Simulation summary

Al₃InN₄ (Pm), +1% (001) biaxial strain by DFT (r2SCAN) -> ΔE vs. the undeformed cell 2.570 meV/atom, average in-plane stress (tensile positive) 3.620 GPa
InY₃S₆ (Cmc2₁) by mBJ -> theoretical bandgap energy 2.99 eV
Pt₃RhRuLa (Imma) by hybrid DFT (HSE06) -> electronic density of states near the Fermi level (within about 0.4 eV) 0.540 states/eV per atom
Sc8AlInBi2N4 (Imm2), +1% biaxial strain in the (001) plane by DFT (r2SCAN) -> distance from indium to the furthest atom in its first coordination sphere 3.354 Å, strain along the (001) plane normal -0.664 %